Relaxed structures from a DFT study of a C vacancy near the interface of SiO2 on the polar faces of 4H-SiC (model 3)

They can include metastable forms and reference structures, such as a clean host or a free molecule. Learned potentials proposed many of the starting structures, and made any amorphous part.

A periodic cell (C181H16O124Si238, charge +1, net moment 1 μB), relaxed in HSE06:
559
Lattice="10.6704 11.089 0 -11.524 11.089 0 -0.2774 0.1456 26.3739" pbc="T T T"
C 4.118 4.496 0.612
C 3.275 7.487 0.595
C 3.692 15.585 0.613
C 2.848 18.575 0.596
C -0.966 3.018 0.741
C -5.59 9.648 0.691
C 5.509 9.649 0.684
C -3.491 11.879 0.682
C 7.608 11.882 0.676
C -6.496 12.617 0.712
C 4.602 12.618 0.708
C -1.394 14.102 0.74
C -4.39 14.855 0.684
C 6.707 14.857 0.686
C 0.039 0.058 0.755
C 1.957 2.186 0.758
C 1.153 5.224 0.757
C -1.801 5.972 0.803
C -4.786 6.712 0.773
C 6.312 6.711 0.765
C 0.334 8.175 0.803
C -2.585 8.981 0.825
C 8.514 8.981 0.816
C -8.686 10.415 0.84
C 2.412 10.414 0.84
C -0.389 11.144 0.759
C 1.53 13.272 0.759
C 0.728 16.31 0.754
C -2.225 17.057 0.794
C -0.091 19.263 0.798
Si -7.811 13.843 1.245
Si 3.286 13.842 1.244
Si -1.324 1.269 1.28
Si 0.727 3.502 1.348
Si -2.25 4.247 1.328
Si 2.865 5.743 1.27
Si -6.087 7.943 1.309
Si 5.012 7.944 1.302
Si -6.911 10.887 1.29
Si 4.187 10.888 1.285
Si -1.752 12.354 1.284
Si -4.787 13.118 1.316
Si 6.311 13.12 1.314
Si 0.3 14.587 1.347
Si -2.675 15.333 1.325
Si -5.677 16.072 1.304
Si 5.419 16.073 1.309
Si 2.439 16.831 1.271
Si -3.492 18.294 1.345
Si -0.106 6.459 1.378
Si -3.07 7.207 1.358
Si 2.03 8.661 1.378
Si -0.868 9.448 1.417
Si -3.922 10.184 1.375
Si 7.178 10.187 1.364
Si -0.53 17.546 1.371
Si 1.604 19.75 1.378
Si -1.293 20.538 1.408
Si -9.899 11.637 1.629
Si 1.198 11.634 1.63
C 0.749 3.504 3.241
C -2.242 4.24 3.223
C 2.886 5.734 3.183
C -3.081 7.218 3.241
C -6.088 7.944 3.206
C 5.013 7.944 3.199
C -3.93 10.164 3.248
C 7.171 10.168 3.236
C -6.929 10.891 3.206
C 4.169 10.891 3.2
C -1.793 12.365 3.209
C 9.306 12.37 3.204
C -4.796 13.112 3.206
C 6.302 13.114 3.203
C -7.802 13.854 3.174
C 3.296 13.852 3.171
C 0.321 14.587 3.238
C -2.668 15.326 3.22
C -5.664 16.07 3.196
C 5.431 16.071 3.2
C 2.459 16.821 3.183
C -3.502 18.305 3.228
C -0.096 6.462 3.262
C 2.042 8.667 3.266
C -0.918 9.427 3.296
C -0.522 17.549 3.255
C 1.615 19.758 3.265
C -1.343 20.518 3.285
C -9.908 11.636 3.42
C 1.188 11.631 3.422
Si 2.461 4.007 3.833
Si -3.522 5.477 3.84
Si 4.586 6.217 3.824
Si 6.733 8.437 3.831
Si -5.222 11.388 3.85
Si 5.876 11.39 3.842
Si -3.084 13.599 3.838
Si 8.014 13.601 3.837
Si -6.086 14.346 3.819
Si 5.009 14.347 3.819
Si 2.032 15.093 3.83
Si -3.946 16.565 3.832
Si 4.156 17.307 3.834
Si 0.313 1.798 3.909
Si -0.532 4.739 3.865
Si 1.612 6.946 3.873
Si -1.371 7.698 3.885
Si -4.375 8.434 3.852
Si -7.354 9.172 3.864
Si 3.745 9.173 3.854
Si -2.217 10.653 3.878
Si 8.884 10.657 3.867
Si -8.178 12.141 3.89
Si 2.918 12.14 3.886
Si -0.115 12.882 3.912
Si -0.958 15.826 3.861
Si 1.186 18.035 3.871
Si -1.793 18.788 3.874
Si 0.344 20.978 3.946
Si 0.771 9.885 3.952
C 2.467 4.011 5.743
C -3.52 5.477 5.737
C 4.593 6.22 5.723
C -4.376 8.429 5.746
C 6.741 8.435 5.719
C -5.221 11.384 5.744
C 5.877 11.386 5.736
C -3.085 13.6 5.738
C 8.012 13.604 5.736
C -6.08 14.346 5.72
C 5.015 14.347 5.72
C 2.036 15.091 5.734
C -3.943 16.566 5.73
C 4.16 17.308 5.731
C 0.325 1.796 5.79
C -0.524 4.743 5.76
C 1.615 6.953 5.771
C -1.376 7.696 5.777
C -7.356 9.178 5.76
C 3.746 9.176 5.751
C 0.769 9.897 5.832
C -2.225 10.646 5.771
C 8.877 10.654 5.759
C -8.192 12.142 5.778
C 2.903 12.136 5.772
C -0.104 12.874 5.793
C -0.949 15.829 5.755
C 1.188 18.043 5.763
C -1.796 18.787 5.764
C 0.339 20.995 5.819
Si 5.038 7.945 6.323
Si -4.798 13.111 6.348
Si 6.298 13.115 6.343
Si -5.654 16.072 6.339
Si 5.438 16.075 6.347
Si -3.505 18.291 6.35
Si 0.761 3.521 6.387
Si -2.234 4.246 6.355
Si 2.897 5.733 6.372
Si -0.095 6.466 6.39
Si -3.09 7.201 6.368
Si -6.083 7.938 6.371
Si 2.055 8.665 6.408
Si -0.951 9.413 6.416
Si -3.939 10.148 6.371
Si 7.167 10.155 6.352
Si -6.924 10.897 6.384
Si 4.174 10.899 6.372
Si -9.91 11.647 6.404
Si 1.189 11.641 6.407
Si -1.809 12.372 6.384
Si 9.291 12.38 6.379
Si -7.778 13.869 6.372
Si 3.315 13.865 6.366
Si 0.333 14.603 6.384
Si -2.657 15.331 6.351
Si 2.462 16.812 6.373
Si -0.517 17.555 6.383
Si 1.617 19.761 6.408
Si -1.375 20.508 6.404
C -2.226 4.25 8.238
C 5.074 7.953 8.197
C 7.172 10.15 8.241
C -4.804 13.108 8.232
C 6.293 13.109 8.227
C 3.305 13.861 8.248
C -2.651 15.335 8.234
C -5.661 16.074 8.228
C 5.434 16.075 8.234
C -3.493 18.293 8.234
C -1.375 1.288 8.255
C 0.769 3.527 8.28
C 2.898 5.747 8.29
C -0.087 6.477 8.285
C -3.084 7.203 8.253
C -6.089 7.936 8.26
C 2.06 8.665 8.325
C -0.943 9.414 8.309
C -3.938 10.139 8.26
C -6.934 10.897 8.267
C 4.163 10.893 8.256
C 1.184 11.635 8.307
C -9.916 11.65 8.299
C -1.806 12.365 8.261
C -7.789 13.875 8.259
C 0.336 14.598 8.275
C 2.456 16.813 8.264
C -0.511 17.563 8.274
C 1.61 19.767 8.297
C -1.373 20.512 8.296
Si -3.944 3.755 8.829
Si 5.464 9.676 8.845
Si 7.587 11.879 8.848
Si -4.367 14.84 8.827
Si -5.191 17.796 8.828
Si -0.106 0.061 8.924
Si 2.041 2.289 8.921
Si -0.949 3.01 8.871
Si 4.154 4.502 8.893
Si 1.185 5.252 8.916
Si -1.802 5.979 8.88
Si -4.793 6.713 8.865
Si 3.409 7.468 8.853
Si 0.337 8.189 8.947
Si -2.653 8.913 8.92
Si -5.654 9.659 8.883
Si -8.64 10.405 8.915
Si 2.465 10.395 8.921
Si -0.535 11.143 8.931
Si -3.517 11.87 8.86
Si -6.522 12.632 8.872
Si 4.575 12.628 8.862
Si 1.615 13.367 8.918
Si -1.377 14.089 8.87
Si 3.723 15.578 8.884
Si 0.756 16.326 8.909
Si -2.216 17.065 8.867
Si 2.878 18.528 8.919
Si -0.095 19.285 8.939
Si -3.073 20.007 8.902
C -3.947 3.751 10.692
C -4.792 6.715 10.741
C 5.425 9.65 10.728
C -3.53 11.859 10.732
C 7.564 11.855 10.718
C 4.553 12.614 10.746
C -1.384 14.078 10.749
C -4.376 14.847 10.69
C -5.22 17.797 10.704
C -0.122 0.066 10.834
C 2.036 2.297 10.831
C -0.959 2.993 10.751
C 4.113 4.548 10.793
C 1.153 5.255 10.819
C -1.797 5.98 10.766
C -2.651 8.901 10.835
C -5.665 9.656 10.768
C 2.458 10.346 10.821
C -8.65 10.41 10.809
C -0.549 11.147 10.843
C -6.545 12.645 10.756
C 1.614 13.358 10.827
C 3.707 15.573 10.777
C 0.742 16.324 10.808
C -2.214 17.07 10.751
C 2.863 18.521 10.828
C -3.075 19.992 10.814
C 0.321 8.191 10.868
C -0.097 19.297 10.858
Si -2.233 4.242 11.307
Si 5.011 7.917 11.283
Si -4.812 13.113 11.276
Si 6.282 13.106 11.268
Si -2.652 15.336 11.298
Si -5.659 16.078 11.296
Si 5.435 16.073 11.297
Si 0.723 3.507 11.42
Si -3.092 7.156 11.435
Si -6.086 7.921 11.385
Si -3.955 10.14 11.384
Si 7.15 10.134 11.363
Si -6.938 10.9 11.39
Si 4.164 10.886 11.384
Si -9.927 11.649 11.436
Si 1.165 11.632 11.447
Si -1.869 12.383 11.426
Si 9.228 12.378 11.417
Si 0.303 14.599 11.407
Si -3.504 18.25 11.412
Si -0.122 6.471 11.477
Si -9.055 8.698 11.487
Si -0.969 9.443 11.524
Si -7.785 13.885 11.483
Si 3.325 13.864 11.466
Si 2.436 16.79 11.472
Si -0.52 17.566 11.456
Si -1.38 20.526 11.502
Si 2.789 5.67 11.583
Si 1.96 8.69 11.587
C -2.204 4.254 13.128
C -4.821 13.09 13.083
C 6.272 13.084 13.075
C -2.629 15.349 13.117
C -5.684 16.08 13.105
C 5.414 16.077 13.11
C 4.957 7.868 13.171
C 7.117 10.105 13.23
C 0.689 3.517 13.297
C -6.083 7.883 13.256
C -3.971 10.112 13.255
C -6.92 10.889 13.272
C 4.175 10.88 13.262
C -9.933 11.681 13.317
C 1.165 11.677 13.323
C 9.161 12.386 13.338
C 0.27 14.612 13.284
C -3.52 18.195 13.326
C -0.085 6.489 13.389
C -3.088 7.106 13.358
C -9.027 8.726 13.419
C -1.927 12.396 13.35
C 3.356 13.87 13.443
C 2.425 16.768 13.429
C -0.504 17.582 13.374
C 2.831 5.662 13.493
C 2.047 8.722 13.474
C -0.962 9.463 13.48
C -7.744 13.876 13.457
C -1.384 20.55 13.459
Si 0.214 1.788 13.835
Si 4.614 6.131 13.849
Si 6.707 8.347 13.774
Si -4.374 8.354 13.836
Si -5.212 11.427 13.768
Si 5.884 11.422 13.755
Si -0.203 12.894 13.838
Si 7.836 13.741 13.845
Si -3.255 13.751 13.846
Si -0.606 4.759 13.897
Si -3.58 5.262 13.87
Si 3.833 9.164 13.942
Si -8.18 12.112 13.919
Si 2.92 12.114 13.914
Si -5.885 14.393 13.88
Si 5.207 14.391 13.873
Si -1.024 15.856 13.881
Si -4.001 16.357 13.859
Si 4.193 17.23 13.856
Si -1.41 7.686 14.017
Si -7.253 9.164 13.956
Si -2.341 10.668 13.995
Si 8.76 10.654 13.975
Si 1.95 15.008 14.032
Si 1.211 18.092 14.031
Si -1.832 18.776 13.992
Si 2.36 3.887 14.072
Si 1.61 6.992 14.076
Si -10.304 9.993 14.058
Si 0.77 10.013 14.093
C -4.374 14.83 15.085
C 6.718 14.814 15.087
O 0.05 1.852 15.443
O 6.651 8.226 15.393
O 6.016 11.639 15.367
O -5.079 11.655 15.38
O -0.342 12.963 15.448
O -0.893 4.845 15.526
O 4.856 5.954 15.453
H -1.424 7.659 15.498
O -4.401 8.253 15.458
O -8.13 11.935 15.54
O 2.983 11.916 15.532
O -1.336 15.926 15.508
O 4.422 17.023 15.463
H -1.872 18.744 15.473
O -6.875 9.145 15.583
O 4.211 9.115 15.561
O -2.653 10.678 15.625
O 8.441 10.659 15.604
O 2.011 3.603 15.69
O 1.707 7.195 15.705
O -10.099 10.238 15.701
O 0.978 10.266 15.728
O 1.611 14.731 15.66
O 1.335 18.299 15.664
H -4.368 14.826 16.17
H 6.718 14.805 16.172
Si -3.999 11.103 16.447
Si 7.102 11.088 16.431
Si 0.961 2.619 16.526
Si -5.557 8.742 16.481
Si 5.538 8.724 16.454
Si 0.576 13.752 16.511
Si -9.149 11.247 16.592
Si 1.954 11.27 16.601
Si -0.599 4.874 17.117
Si 4.712 6.038 17.054
Si -1.025 15.985 17.095
Si 4.274 17.131 17.06
O 6.297 9.92 17.232
Si 1.428 17.855 17.221
Si 1.848 6.738 17.254
O -4.81 9.949 17.263
O -9.869 12.509 17.334
O 1.275 12.559 17.329
O -0.058 3.399 17.506
O 0.609 5.811 17.541
O 3.179 5.874 17.462
O -5.894 7.528 17.488
O 5.218 7.522 17.48
O -3.616 12.282 17.458
O 7.477 12.259 17.452
O -0.435 14.532 17.498
O 0.151 16.973 17.478
O 2.738 16.966 17.468
O -8.389 10.532 17.808
O 2.702 10.539 17.813
O -6.02 15.935 17.773
O 5.069 15.945 17.787
O -1.777 5.512 18.027
O -2.204 16.593 18.025
O 1.822 7.831 18.439
O 1.396 18.938 18.418
Si 7.173 12.738 18.945
Si -3.917 12.749 18.954
O 6.605 14.248 18.971
O -4.483 14.26 18.988
Si -5.793 15.183 19.187
Si 5.303 15.18 19.189
O -0.588 7.653 19.431
Si -8.516 10.534 19.424
Si 2.579 10.535 19.43
Si -1.901 17.368 19.447
O -1.01 18.738 19.429
Si -1.477 6.282 19.452
O -7.048 14.26 19.619
O 4.046 14.259 19.623
Si 0.908 8.219 19.735
O -4.99 11.769 19.678
O 6.101 11.76 19.676
Si 0.488 19.308 19.722
O -9.935 9.828 19.836
O 1.159 9.828 19.838
O -2.524 12.681 19.773
O 8.567 12.676 19.766
O -7.262 9.622 19.913
O 3.832 9.62 19.913
O -2.924 6.703 20.005
O -3.349 17.79 20
O -8.457 12.032 20.052
O 2.636 12.031 20.061
O -5.09 5.204 20.322
O -5.529 16.308 20.31
O -0.696 5.184 20.366
O -1.121 16.27 20.361
O -5.233 7.855 20.511
O 5.868 7.864 20.51
Si -4.325 6.55 20.782
Si -7.672 13.271 20.753
Si 3.422 13.272 20.757
Si -4.751 17.643 20.776
Si -6.321 8.936 21.034
Si 4.774 8.935 21.036
O 1.352 7.631 21.186
O 0.938 18.715 21.172
Si -5.24 11.688 21.288
Si 5.854 11.687 21.287
Si -2.464 12.763 21.38
Si 8.631 12.76 21.372
O -5.506 10.158 21.736
O 5.584 10.158 21.74
O -6.495 12.627 21.659
O 4.603 12.629 21.66
O -8.589 14.149 21.744
O -1.659 3.164 21.802
Si -0.74 4.481 21.818
O 2.507 14.148 21.75
O -2.082 14.255 21.812
Si -1.164 15.574 21.817
O -7.287 8.146 22.048
O 3.807 8.14 22.045
O -1.404 11.728 22.008
O 9.694 11.728 22.001
O -3.918 12.325 21.969
O 7.178 12.322 21.964
O 2.793 5.707 22.097
O 2.374 16.797 22.099
Si 2.469 7.282 22.306
Si 2.047 18.372 22.302
O 0.703 4.141 22.428
O -3.983 6.372 22.357
O 0.278 15.239 22.43
O -4.413 17.457 22.351
Si 2.302 4.257 22.618
Si 1.877 15.349 22.621
O -1.463 5.52 22.797
O -1.889 16.617 22.792
O -2.333 9.628 23.282
O 8.771 9.626 23.276
Si -2.848 5.987 23.429
Si -3.277 17.074 23.424
Si -1.592 11.057 23.457
Si 9.508 11.058 23.451
O 2.028 7.6 23.869
O 1.603 18.689 23.866
O -0.124 11.045 24.128
O -11.219 11.053 24.124
O 2.709 4.189 24.201
O 2.281 15.28 24.204
O -2.429 7.269 24.297
O -2.865 18.356 24.295
Si -3.023 8.734 24.438
Si -3.448 19.825 24.431
O -3.354 4.925 24.507
O -4.628 8.628 24.548
O 6.47 8.637 24.538
O -2.501 11.909 24.475
O 8.594 11.908 24.467
O -3.78 16.006 24.498
O -6.254 15.203 24.626
O 4.843 15.202 24.627
O -7.122 9.104 24.702
O 3.975 9.104 24.698
O -5.14 11.107 24.688
O 5.953 11.114 24.685
O -4.376 13.519 24.678
O 6.727 13.526 24.675
O 4.079 6.398 24.772
O 3.654 17.487 24.773
Si 3.911 4.816 25.113
Si -7.919 7.728 25.058
Si 3.178 7.728 25.058
Si 3.486 15.906 25.115
Si -5.704 9.675 25.21
Si 5.393 9.679 25.203
Si -3.932 12.081 25.203
Si 7.165 12.085 25.197
Si -4.771 14.964 25.204
Si 6.326 14.967 25.206
Si -10.698 11.493 25.576
Si 0.397 11.488 25.579
O 1.367 1.974 25.733
O 0.94 13.056 25.735
O -2.535 9.407 25.816
O 8.565 9.409 25.808
O -9.352 10.561 25.807
O 1.743 10.555 25.808
H -1.207 3.19 26.017
H 0.819 5.362 26.033
H 6.052 6.858 26.045
H -6.767 12.746 25.988
H 4.332 12.748 25.984
H -1.635 14.268 26.017
H 0.398 16.445 26.03
H -2.048 6.139 26.088
H -5.043 6.861 26.052
H 0.053 8.331 26.081
H -2.47 17.218 26.079
H -0.368 19.42 26.075
